Formula; Symmetry; Functional; Calculated excess of the least direct gap over the band gap in mBJ [eV]
monoclinic Br6ClHf2; C2; mBJ; 0.05
tetragonal Ag2BaGeS4; I-42m; mBJ; 0.13
hexagonal barium gold nitride (Ba2AuN); P6_3/mmc; mBJ; 0.09
tetragonal sodium mercury hafnium fluoride (Na2HgHfF8); I-4; mBJ; 0.05
monoclinic ordered NiSb0.5P1.5; Pc; mBJ; 0.09
trigonal potassium actinium bismuth sulfide (KAc5Bi4S2); P-3m1; mBJ; 0.41
tetragonal cesium indium bromide (CsInBr3); I4/m; mBJ; 0.51
orthorhombic IO2Ta; Cmcm; mBJ; 0.26